DFT results

formula & symmetry & case & method & hole effective mass mh* harmonically averaged over directions [m_e] & strain energy Es [meV/atom] & average in-plane stress (tensile positive) [GPa] \\
\hline
Ga6NP5 & No. 21 & +1.2% biaxial strain in the (001) plane & PBE & 0.185 & 2.391 & 1.675 \\